Ag₃ScCa₂ (#123), substitutional In impurity at the Ag site (In_{Ag}) (14-fold site), on 1 of 12 sublattice sites; GGA-PBEsol; density of states within about 0.4 eV of the Fermi level 0.730 states/eV per atom
Zr3Se2Te4 (P-3m1); r2SCAN+D3(BJ); density of states within about 0.4 eV of the Fermi level 0.247 states/eV per atom